1. spinel CdCr2O4 in Fd-3m: r2SCAN+rVV10 (remark: the highest of several; with HSE06's ε∞) ωLO(Γ) 695 cm-1
2. rock-salt LaS in #225: revPBE (remark: the same as its TO mode, since it is a metal in this method) ωLO(Γ) 244 cm-1
3. ZnWO4 in #13: r2SCAN+rVV10 (remark: the highest of several in any direction) ωLO(Γ) 901 cm-1
4. spinel ZnFe2O4 in Fd-3m: revPBE+D3 (remark: the highest of several) ωLO(Γ) 508 cm-1
5. rutile SnO2 in #136: PBE (remark: the highest of several in any direction) ωLO(Γ) 681 cm-1
6. 3R-LaCuO2: LDA (remark: the highest of several in any direction) ωLO(Γ) 723 cm-1
7. Ba2CuTeO6 in C2/m: PBE0 (remark: the highest of several in any direction) ωLO(Γ) 750 cm-1
8. alpha-MoO3: HSEsol (remark: the highest of several in any direction) ωLO(Γ) 1112 cm-1